DFT results

At the DFT-r2SCAN level, an O atom (bonded to 2 In, 1 Ga and 1 Zn; 3.92 Å from the defect) at interstitial H (charge +1; as a hydroxyl; nearest metals Ga at 2.3 Å, Zn at 2.4 Å, Zn at 2.5 Å, Ga at 2.6 Å and Zn at 3.2 Å) in amorphous InGaZnO4 generated with a cooling rate of 3 K/ps (remark: such values missed their lab check; a learned potential made the glass; the sign means little, as η is near 1) shows a quadrupole coupling C_Q of ¹⁷O of 2.43 MHz and a field-gradient asymmetry η of 0.97.